Computed values

PW91 run on ZrSnSe₄, sheet finished: work function = 6.11 eV
r2SCAN meta-GGA run on HfSeTe, sheet (remark: doubtful) finished: work function = 4.83 eV
DFT (PBEsol) run on MoPtSe₂Te₂, sheet, at the lattice parameters of ZrPtSe₂Te₂ (remark: doubtful) finished: work function = 4.55 eV
PW91 run on Ti₂Te₃S, sheet, at the lattice parameters of Mo₂Te₃S (remark: doubtful) finished: work function = 4.89 eV